With RPBE//r²SCAN+rVV10, we obtain for the reaction Mg(Me2amd)2* → Mg vacancy + Mg(Me2amd)2(g) (Me2amd = N,N'-dimethylacetamidinate) at a top Mg atom (originally bonded to 5 Cl) on (10$\bar{1}$4)-oriented MgCl$_{2}$ surface (simulation cell with a 1.56 nm² cross-section parallel to the surface) (remark: not checked against measurements) an energy cost of releasing the etch product from the surface into the gas phase of 0.67 eV.